Simulation summary

- TiAl3-type Ga3Nb, relaxed using the r2SCAN functional: r2SCAN + Boltzmann transport with a constant mean free path (remark: this method missed its lab check; the bands' parts of the mean Hall coefficient nearly cancel, so unequal scattering could change even its sign) effective carrier density derived from the magnitude of the averaged Hall coefficient at 295 K 1.51 ×10²² cm⁻³, Hall mobility per nm of mean free path at 295 K 0.774 cm2/V·s
- Rh5Ge3 [Pbam], structure optimized with r2SCAN, axes chosen so that b > a > c: r2SCAN + spin-orbit coupling + Boltzmann transport with a constant mean free path (remark: the same calculation in r2SCAN missed its lab check) effective carrier density derived from the magnitude of the averaged Hall coefficient at 295 K 4.26 ×10²² cm⁻³, Hall mobility per nm of mean free path at 295 K 0.664 cm2/V·s
- Al2Ti5C3 MAX phase, relaxed using the r2SCAN functional: r2SCAN + Boltzmann transport with a constant mean free path (remark: this method missed its lab check; the bands' parts of the mean Hall coefficient nearly cancel, so unequal scattering could change even its sign; so anisotropic that a polycrystal's value can lie far from the mean) effective carrier density derived from the magnitude of the averaged Hall coefficient at 295 K 4.62 ×10²² cm⁻³, Hall mobility per nm of mean free path at 295 K 0.714 cm2/V·s
- antiperovskite InSc3N [Pm-3m], relaxed using the r2SCAN functional: PBEsol + Boltzmann transport with a constant mean free path (remark: the same calculation in r2SCAN missed its lab check) effective carrier density derived from the magnitude of the averaged Hall coefficient at 295 K 1.62 ×10²² cm⁻³, Hall mobility per nm of mean free path at 295 K 1.91 cm2/V·s
- Be3Nb [R-3m], relaxed using the r2SCAN functional: LAK + Boltzmann transport with a constant mean free path (remark: the same calculation in r2SCAN missed its lab check) effective carrier density derived from the magnitude of the averaged Hall coefficient at 295 K 1.83 ×10²² cm⁻³, Hall mobility per nm of mean free path at 295 K 1.75 cm2/V·s
- Ga3Ni2 [P-3m1], relaxed using the r2SCAN functional: LAK + Boltzmann transport with a constant mean free path (remark: the same calculation in r2SCAN missed its lab check) effective carrier density derived from the magnitude of the averaged Hall coefficient at 295 K 2.32 ×10²² cm⁻³, Hall mobility per nm of mean free path at 295 K 1.92 cm2/V·s
- cubic Laves phase Al2Lu [Fd-3m], r2SCAN structure: PBEsol + Boltzmann transport with a constant mean free path (remark: the same calculation in r2SCAN missed its lab check) effective carrier density derived from the magnitude of the averaged Hall coefficient at 295 K 2.41 ×10²² cm⁻³, Hall mobility per nm of mean free path at 295 K 1.86 cm2/V·s
- Ba2Nb5O9 [P4/mmm], r2SCAN structure: r2SCAN + Boltzmann transport with a constant mean free path (remark: this method missed its lab check; so anisotropic that a polycrystal's value can lie far from the mean) effective carrier density derived from the magnitude of the averaged Hall coefficient at 295 K 1.86 ×10²² cm⁻³, Hall mobility per nm of mean free path at 295 K 1.11 cm2/V·s
- In3Au3Sr [Pmmn], r2SCAN-relaxed structure, a < b < c: HSE06 + Boltzmann transport with a constant mean free path (remark: the same calculation in r2SCAN missed its lab check) effective carrier density derived from the magnitude of the averaged Hall coefficient at 295 K 3.72 ×10²² cm⁻³, Hall mobility per nm of mean free path at 295 K 0.926 cm2/V·s
- Zr2Au [I4/mmm], r2SCAN structure: LAK + Boltzmann transport with a constant mean free path (remark: the same calculation in r2SCAN missed its lab check; the lattice has imaginary phonons at 295 K in one or more functionals) effective carrier density derived from the magnitude of the averaged Hall coefficient at 295 K 1.30 ×10²² cm⁻³, Hall mobility per nm of mean free path at 295 K 2.34 cm2/V·s
- Au2YSi2 [I4/mmm], relaxed using the r2SCAN functional: LAK + Boltzmann transport with a constant mean free path (remark: the same calculation in r2SCAN missed its lab check) effective carrier density derived from the magnitude of the averaged Hall coefficient at 295 K 1.67 ×10²² cm⁻³, Hall mobility per nm of mean free path at 295 K 2.12 cm2/V·s
- MoPt2-type Pt2W, r2SCAN-relaxed structure, a < b < c: PBEsol + Boltzmann transport with a constant mean free path (remark: the same calculation in r2SCAN missed its lab check; so anisotropic that a polycrystal's value can lie far from the mean) effective carrier density derived from the magnitude of the averaged Hall coefficient at 295 K 4.11 ×10²² cm⁻³, Hall mobility per nm of mean free path at 295 K 1.72 cm2/V·s
- Ga7Cs [R-3m], relaxed using the r2SCAN functional: r2SCAN + Boltzmann transport with a constant mean free path (remark: this method missed its lab check; so anisotropic that a polycrystal's value can lie far from the mean) effective carrier density derived from the magnitude of the averaged Hall coefficient at 295 K 0.113 ×10²² cm⁻³, Hall mobility per nm of mean free path at 295 K 11.2 cm2/V·s
- Hf2Ga3 [Fdd2], r2SCAN structure, axes c < a < b: HSE06 + Boltzmann transport with a constant mean free path (remark: the same calculation in r2SCAN missed its lab check) effective carrier density derived from the magnitude of the averaged Hall coefficient at 295 K 1.48 ×10²² cm⁻³, Hall mobility per nm of mean free path at 295 K 2.20 cm2/V·s
- GaZnY [P63/mmc], relaxed using the r2SCAN functional: r2SCAN + spin-orbit coupling + Boltzmann transport with a constant mean free path (remark: the same calculation in r2SCAN missed its lab check) effective carrier density derived from the magnitude of the averaged Hall coefficient at 295 K 17.9 ×10²² cm⁻³, Hall mobility per nm of mean free path at 295 K 0.174 cm2/V·s
- B2 AgMg [Pm-3m], relaxed using the r2SCAN functional: r2SCAN + Boltzmann transport with a constant mean free path (remark: this method missed its lab check) effective carrier density derived from the magnitude of the averaged Hall coefficient at 295 K 11.2 ×10²² cm⁻³, Hall mobility per nm of mean free path at 295 K 0.603 cm2/V·s